Relaxed structures from a DFT study of Te on P's site at the P core of the 90° Shockley partial in InP (F-43m)

They can include metastable forms and reference structures, such as a clean host or a free molecule. Learned potentials proposed many of the starting structures, and made any amorphous part.

The defect in the dipole's cell (In288P287Te, net moment 1 μB), relaxed in r2SCAN:
576
Lattice="20.4103 -20.5032 0.021 22.9027 20.5032 -0.0398 0 0 16.707" pbc="T T T"
P 21.226 -17.528 0.015
In 23.62 -16.665 0.016
P 16.288 -14.076 0.018
In 18.707 -13.234 0.015
P 11.425 -10.665 0.029
P 18.67 -10.676 0.007
In 30.623 -6.493 0
In 8.945 -6.386 0.02
P 37.66 -3.894 0.004
P 8.849 -3.826 0.021
In 3.964 -2.993 0.012
In 1.134 0.424 0.009
In 8.185 0.414 0.05
P 36.885 2.998 -0.004
In 17.381 3.906 -0.015
In 39.307 3.874 -0.013
P 17.437 6.449 -0.007
P 24.609 6.397 -0.015
P 31.922 6.379 0.028
In 27.038 7.224 -0.009
In 19.834 7.282 -0.015
In 34.336 7.256 0.007
P 19.836 9.835 -0.008
P 27.057 9.794 -0.01
In 15.028 10.657 0.016
In 22.236 10.685 -0.016
In 29.471 10.663 0.005
P 22.178 13.245 -0.017
P 29.436 13.23 -0.013
In 17.363 14.051 -0.007
In 24.585 14.091 -0.02
P 24.455 16.651 -0.031
In 19.616 17.506 -0.016
In 32.923 -2.978 0.116
P 3.562 -0.449 0.065
In 31.937 3.808 0.084
P 14.975 13.207 0.063
P 32.668 -0.446 0.22
In 14.548 0.605 0.18
In 12.031 0.603 1.491
P 12.739 -3.731 1.936
In 25.414 0.368 1.897
In 12.662 -6.314 2.035
P 25.741 2.937 2.04
P 11.428 3.047 2.017
In 28.222 3.716 2.02
In 6.758 3.895 2.037
In 13.791 3.954 2.048
In 9.065 7.284 2.027
P 17.633 -17.496 2.109
In 20.046 -16.649 2.107
P 19.919 -14.096 2.1
P 27.085 -14.066 2.067
In 15.035 -13.267 2.112
In 22.322 -13.245 2.094
P 15.034 -10.687 2.1
P 22.276 -10.692 2.088
P 29.443 -10.683 2.066
In 31.853 -9.892 2.075
In 10.21 -9.78 2.12
In 17.46 -9.826 2.099
In 24.674 -9.833 2.086
P 31.818 -7.36 2.068
P 17.504 -7.259 2.1
P 24.689 -7.285 2.082
P 10.223 -7.191 2.107
In 19.931 -6.408 2.089
In 27.084 -6.433 2.077
P 27.142 -3.892 2.056
P 5.219 -3.83 2.111
P 20.075 -3.849 2.092
In 36.483 -3.17 2.128
In 22.503 -2.973 2.065
In 29.522 -3.043 2.078
In 7.64 -2.934 2.145
In 15.262 -2.943 2.057
P 29.854 -0.514 2.114
P 15.87 -0.447 2.111
P 22.928 -0.441 2.053
Te 35.861 -0.412 2.098
In 4.79 0.428 2.139
In 18.256 0.435 2.088
In 40.885 0.463 2.055
P 4.398 2.97 2.079
P 18.507 2.987 2.071
In 35.564 3.69 2.128
In 20.912 3.848 2.065
P 28.265 6.316 2.054
P 35.524 6.301 2.087
P 21.006 6.407 2.072
P 13.842 6.484 2.073
In 30.681 7.213 2.118
In 16.245 7.281 2.08
In 23.413 7.265 2.069
P 16.236 9.827 2.094
P 23.435 9.827 2.073
P 30.703 9.801 2.092
In 18.631 10.671 2.079
In 25.849 10.677 2.071
P 18.574 13.225 2.08
P 25.809 13.242 2.07
In 20.964 14.084 2.072
In 28.223 14.11 2.077
P 20.834 16.642 2.06
In 23.225 17.504 2.056
P 22.875 20.055 2.053
In 34.162 -6.43 2.157
P 34.063 -3.869 2.233
P 33.063 2.851 2.233
P 7.246 -0.39 2.259
In 32.266 0.375 2.616
P 12.323 -0.435 3.874
P 30.616 -4.078 4.125
In 11.626 -2.905 4.093
P 26.342 -0.444 4.143
In 21.765 0.432 4.149
In 28.71 0.436 4.109
P 14.929 2.98 4.116
P 22.093 2.982 4.148
P 7.886 3.1 4.146
In 24.529 3.828 4.115
In 10.271 3.95 4.117
P 24.621 6.398 4.146
P 10.262 6.486 4.116
In 27.047 7.241 4.127
P 27.08 9.82 4.15
P 24.437 16.638 4.149
P 21.235 -17.523 4.197
In 23.632 -16.662 4.191
P 16.303 -14.07 4.196
P 23.51 -14.111 4.183
In 25.903 -13.253 4.173
In 18.72 -13.229 4.189
P 11.418 -10.689 4.199
P 18.68 -10.675 4.183
P 25.85 -10.706 4.171
In 28.245 -9.875 4.16
In 13.828 -9.775 4.178
In 21.092 -9.826 4.177
P 21.124 -7.271 4.174
P 28.231 -7.34 4.161
P 13.85 -7.19 4.156
In 30.64 -6.594 4.168
In 16.299 -6.371 4.183
In 23.528 -6.404 4.167
In 9.021 -6.258 4.196
P 23.651 -3.853 4.163
P 37.71 -3.906 4.211
P 16.411 -3.805 4.189
P 9.056 -3.648 4.202
In 3.937 -3.003 4.19
In 18.879 -2.969 4.17
In 26.06 -2.995 4.154
P 3.559 -0.456 4.184
P 19.323 -0.435 4.218
P 39.782 -0.434 4.165
In 1.153 0.431 4.169
In 14.717 0.415 4.197
In 37.415 0.507 4.233
P 29.367 2.931 4.189
P 36.923 3.015 4.209
In 17.32 3.843 4.152
In 39.34 3.885 4.166
P 31.884 6.335 4.232
P 17.409 6.4 4.164
In 34.312 7.225 4.169
In 12.658 7.301 4.16
In 19.808 7.252 4.158
P 12.639 9.836 4.159
P 19.824 9.809 4.162
In 15.035 10.665 4.174
In 22.223 10.67 4.16
In 29.496 10.715 4.166
P 14.992 13.213 4.19
P 22.17 13.23 4.159
P 29.501 13.299 4.159
In 17.385 14.042 4.182
In 24.574 14.08 4.156
In 19.656 17.51 4.155
In 31.874 3.749 4.303
In 32.901 -3.11 4.405
In 8.359 0.588 4.377
P 32.25 -0.636 5.113
In 10.868 0.595 5.669
P 30.167 -0.647 5.933
P 27.179 -3.902 6.246
In 29.577 -3.14 6.207
In 22.498 -2.981 6.25
P 36.199 -0.482 6.202
In 25.279 0.46 6.246
P 11.439 3.043 6.178
P 18.485 2.983 6.245
P 25.681 3 6.242
In 20.9 3.84 6.232
In 13.829 3.871 6.216
In 28.123 3.862 6.224
P 13.839 6.422 6.228
P 21.001 6.401 6.245
P 28.227 6.418 6.249
In 9.069 7.28 6.218
In 16.231 7.267 6.249
In 23.411 7.254 6.233
P 23.431 9.817 6.246
In 25.845 10.661 6.238
P 25.799 13.226 6.241
In 28.211 14.091 6.24
P 20.846 16.639 6.247
In 23.236 17.505 6.247
P 22.94 20.063 6.247
P 17.635 -17.51 6.299
In 20.045 -16.651 6.291
P 19.917 -14.097 6.281
P 27.088 -14.07 6.274
In 15.077 -13.217 6.283
In 22.322 -13.246 6.274
P 15.05 -10.652 6.265
P 22.278 -10.69 6.268
P 29.449 -10.681 6.252
In 31.852 -9.872 6.274
In 10.21 -9.779 6.283
In 17.475 -9.813 6.269
In 24.676 -9.828 6.256
P 17.515 -7.254 6.258
P 24.697 -7.278 6.256
P 31.842 -7.337 6.274
P 10.222 -7.19 6.281
In 27.1 -6.451 6.252
In 34.231 -6.511 6.326
In 19.939 -6.404 6.26
In 12.66 -6.312 6.266
P 5.199 -3.856 6.269
P 20.074 -3.849 6.252
P 12.728 -3.725 6.272
In 36.513 -3.034 6.277
In 7.611 -2.945 6.268
In 15.232 -2.922 6.299
P 7.02 -0.446 6.319
P 22.879 -0.439 6.259
In 4.644 0.427 6.302
In 18.11 0.44 6.298
In 40.942 0.45 6.253
P 4.391 2.979 6.265
In 6.761 3.888 6.262
In 35.667 3.857 6.308
P 35.563 6.414 6.268
In 30.662 7.257 6.288
P 16.231 9.817 6.258
P 30.696 9.833 6.263
In 18.633 10.647 6.254
P 18.589 13.198 6.258
In 20.973 14.081 6.252
P 34.188 -3.967 6.401
P 15.644 -0.382 6.415
P 33.249 2.941 6.405
In 33.881 0.464 6.769
P 10.577 -0.447 8.047
In 29.074 0.437 8.121
P 26.588 -0.429 8.238
In 25.901 -13.202 8.348
P 25.873 -10.656 8.346
In 28.276 -9.82 8.337
P 28.296 -7.27 8.34
P 13.882 -7.233 8.333
In 23.536 -6.399 8.344
P 30.777 -3.88 8.328
P 16.462 -3.845 8.347
P 23.673 -3.839 8.336
In 18.907 -2.988 8.348
In 26.082 -2.961 8.319
In 11.265 -2.925 8.265
P 19.323 -0.451 8.346
P 39.775 -0.453 8.329
In 21.728 0.446 8.334
In 37.377 0.393 8.258
P 7.939 2.979 8.327
P 22.064 2.991 8.335
P 29.385 2.975 8.28
P 14.998 3.112 8.331
In 10.295 3.9 8.277
In 17.382 3.911 8.336
In 24.487 3.862 8.329
P 10.258 6.441 8.297
P 24.595 6.418 8.339
P 17.437 6.455 8.34
In 12.659 7.252 8.316
In 19.837 7.28 8.339
In 27.016 7.261 8.342
P 12.648 9.788 8.322
P 19.837 9.832 8.349
P 27.048 9.823 8.343
In 22.239 10.679 8.341
P 22.181 13.238 8.344
P 29.433 13.241 8.339
In 17.388 14.027 8.343
In 24.588 14.083 8.338
P 24.461 16.642 8.335
In 19.645 17.492 8.338
P 21.241 -17.525 8.38
In 23.631 -16.656 8.374
P 16.287 -14.089 8.374
P 23.52 -14.1 8.362
In 18.706 -13.236 8.369
P 11.411 -10.669 8.38
P 18.673 -10.675 8.361
In 13.836 -9.804 8.359
In 21.087 -9.822 8.355
P 21.125 -7.262 8.351
In 8.944 -6.38 8.371
In 16.321 -6.4 8.352
In 30.698 -6.441 8.353
P 37.698 -3.928 8.351
P 8.847 -3.821 8.373
In 3.968 -2.997 8.373
P 3.585 -0.452 8.436
In 1.168 0.429 8.402
In 8.186 0.412 8.398
P 36.901 2.934 8.374
In 31.866 3.781 8.42
In 39.309 3.855 8.351
P 31.88 6.361 8.373
In 34.303 7.251 8.352
In 15.041 10.629 8.358
In 29.467 10.677 8.353
P 15.003 13.174 8.396
In 14.548 0.605 8.536
In 33.182 -3.094 8.567
P 33.946 -0.629 9.191
In 12.034 0.603 9.839
P 35.977 -0.633 10.144
P 12.736 -3.726 10.289
P 29.987 -0.503 10.26
In 25.363 0.438 10.343
P 27.087 -14.067 10.422
In 22.323 -13.24 10.447
P 22.283 -10.685 10.44
P 29.443 -10.687 10.422
In 31.854 -9.91 10.424
In 24.682 -9.821 10.436
P 31.836 -7.379 10.421
P 24.709 -7.269 10.43
In 19.932 -6.406 10.441
In 27.109 -6.424 10.422
In 12.661 -6.308 10.388
P 27.205 -3.868 10.402
P 20.077 -3.846 10.443
In 22.505 -2.971 10.422
In 29.603 -3.048 10.402
In 15.259 -2.94 10.413
P 22.917 -0.43 10.402
In 40.872 0.443 10.437
P 4.404 2.97 10.438
P 11.429 3.045 10.368
P 18.504 2.994 10.429
P 25.703 2.986 10.403
In 35.54 3.715 10.433
In 28.159 3.818 10.398
In 6.762 3.894 10.39
In 20.908 3.856 10.436
In 13.792 3.951 10.4
P 35.507 6.315 10.427
P 21.004 6.413 10.434
P 28.24 6.386 10.421
P 13.844 6.48 10.426
In 9.066 7.28 10.379
In 16.249 7.275 10.434
In 23.412 7.266 10.44
P 23.434 9.828 10.437
P 30.699 9.82 10.441
In 18.632 10.666 10.439
In 25.848 10.676 10.441
P 18.575 13.22 10.447
P 25.809 13.241 10.434
In 20.966 14.08 10.434
In 28.223 14.109 10.436
P 20.833 16.637 10.432
In 23.224 17.499 10.42
P 22.869 20.05 10.424
P 17.645 -17.511 10.466
In 20.05 -16.648 10.465
P 19.919 -14.095 10.454
In 15.028 -13.27 10.46
P 15.031 -10.689 10.452
In 10.207 -9.769 10.47
In 17.458 -9.827 10.451
P 17.505 -7.26 10.452
P 10.222 -7.183 10.458
In 34.219 -6.566 10.534
P 5.222 -3.832 10.472
In 36.51 -3.145 10.452
In 7.642 -2.936 10.501
P 15.868 -0.445 10.471
In 4.803 0.428 10.507
In 18.25 0.442 10.457
P 33.027 2.886 10.546
In 30.67 7.239 10.464
P 16.239 9.819 10.451
P 7.257 -0.392 10.615
P 34.169 -4.036 10.673
In 32.296 0.417 10.833
P 12.314 -0.432 12.23
In 28.786 0.429 12.303
In 11.625 -2.905 12.448
P 39.572 -0.438 12.445
In 37.086 0.423 12.393
In 23.634 -16.662 12.546
P 16.281 -14.105 12.54
P 23.508 -14.111 12.536
In 25.9 -13.254 12.525
In 18.7 -13.248 12.538
P 11.417 -10.678 12.548
P 18.673 -10.689 12.533
P 25.846 -10.707 12.522
In 28.241 -9.876 12.513
In 13.829 -9.771 12.529
In 21.086 -9.832 12.528
P 21.126 -7.275 12.522
P 28.228 -7.34 12.513
P 13.852 -7.186 12.507
In 30.641 -6.61 12.509
In 16.301 -6.369 12.535
In 23.53 -6.402 12.515
P 30.622 -4.095 12.467
P 16.415 -3.803 12.541
P 23.662 -3.849 12.506
In 3.936 -3.004 12.549
In 18.884 -2.967 12.525
In 26.072 -2.987 12.491
P 3.554 -0.458 12.545
P 26.409 -0.439 12.484
In 1.144 0.427 12.534
In 21.783 0.432 12.531
P 29.364 2.934 12.492
P 14.928 2.982 12.472
P 22.095 2.982 12.515
P 36.862 2.971 12.5
P 7.89 3.098 12.5
In 17.319 3.845 12.513
In 24.531 3.824 12.524
In 39.298 3.838 12.496
In 10.275 3.948 12.469
P 17.407 6.402 12.525
P 24.623 6.394 12.518
P 10.261 6.482 12.469
In 27.048 7.239 12.531
In 34.307 7.239 12.517
In 12.657 7.294 12.514
In 19.806 7.255 12.522
P 12.638 9.827 12.514
P 19.821 9.812 12.527
P 27.082 9.817 12.522
In 22.221 10.671 12.524
In 29.497 10.712 12.529
P 22.167 13.231 12.524
P 29.503 13.297 12.516
In 17.373 14.054 12.539
In 24.572 14.079 12.519
P 24.436 16.637 12.513
In 19.619 17.522 12.505
P 21.238 -17.526 12.552
In 9.022 -6.26 12.553
P 37.675 -3.892 12.576
P 9.058 -3.651 12.557
P 19.337 -0.433 12.575
In 14.712 0.417 12.555
In 31.849 3.788 12.624
P 31.875 6.364 12.569
In 15.044 10.626 12.551
P 15.005 13.164 12.601
In 32.923 -3.157 12.72
In 8.362 0.588 12.733
P 32.264 -0.67 13.199
In 10.876 0.598 14.038
P 30.22 -0.698 14.082
In 29.532 -3.166 14.537
P 36.106 -0.478 14.543
In 40.813 0.431 14.544
P 11.438 3.047 14.535
P 17.606 -17.517 14.634
In 20.024 -16.664 14.634
P 19.902 -14.108 14.631
P 27.085 -14.073 14.625
In 22.309 -13.255 14.624
In 15.081 -13.214 14.627
P 22.268 -10.699 14.619
P 29.442 -10.687 14.604
P 15.053 -10.649 14.613
In 31.845 -9.877 14.625
In 10.213 -9.784 14.64
In 17.478 -9.813 14.619
In 24.666 -9.836 14.606
P 17.519 -7.254 14.609
P 24.682 -7.288 14.605
P 31.816 -7.344 14.632
P 10.225 -7.194 14.637
In 19.943 -6.405 14.61
In 27.08 -6.445 14.599
In 12.662 -6.313 14.62
P 5.202 -3.859 14.624
P 20.083 -3.851 14.599
P 27.13 -3.9 14.599
P 12.731 -3.725 14.625
In 22.51 -2.979 14.605
In 36.44 -3.034 14.639
In 7.614 -2.949 14.623
P 22.944 -0.449 14.604
P 25.721 2.949 14.609
P 4.393 2.978 14.618
P 18.487 2.981 14.602
In 20.904 3.835 14.601
In 28.18 3.761 14.611
In 6.763 3.886 14.616
In 13.828 3.874 14.572
In 35.648 3.871 14.61
P 28.253 6.347 14.619
P 13.837 6.424 14.586
P 21.002 6.398 14.604
P 35.569 6.428 14.606
In 9.066 7.276 14.569
In 16.231 7.263 14.615
In 23.412 7.25 14.601
P 16.232 9.811 14.64
P 23.433 9.814 14.605
P 30.699 9.822 14.621
In 18.626 10.662 14.614
In 25.848 10.659 14.606
P 18.575 13.216 14.621
P 25.801 13.223 14.601
In 20.959 14.095 14.607
In 28.214 14.087 14.598
P 20.82 16.656 14.598
In 23.213 17.514 14.595
P 22.85 20.066 14.572
In 34.198 -6.5 14.696
In 15.236 -2.922 14.653
P 7.027 -0.449 14.674
In 4.65 0.427 14.653
In 18.117 0.437 14.654
In 25.401 0.38 14.698
P 33.233 2.998 14.69
In 30.668 7.243 14.653
P 34.116 -3.958 14.788
P 15.648 -0.382 14.768
In 33.774 0.5 14.91
P 10.574 -0.452 16.411
In 30.14 0.357 16.453
In 11.268 -2.93 16.621
P 26.77 -0.481 16.63
In 37.339 0.482 16.552
P 29.537 2.88 16.632
In 10.294 3.904 16.634
P 23.507 -14.111 16.712
In 25.889 -13.219 16.699
P 25.849 -10.678 16.698
In 13.845 -9.798 16.711
In 21.083 -9.827 16.709
In 28.249 -9.849 16.689
P 21.117 -7.271 16.705
P 28.233 -7.311 16.692
P 13.888 -7.229 16.685
In 16.327 -6.398 16.704
In 23.526 -6.41 16.699
P 30.612 -3.96 16.689
P 23.657 -3.862 16.691
P 16.469 -3.844 16.698
In 18.917 -2.989 16.698
In 26.037 -2.9 16.681
P 19.345 -0.455 16.691
P 39.717 -0.439 16.679
In 21.765 0.424 16.675
P 7.939 2.981 16.683
P 22.088 2.976 16.686
P 14.995 3.112 16.687
In 24.524 3.835 16.684
P 10.256 6.445 16.652
In 12.656 7.26 16.672
P 12.642 9.798 16.678
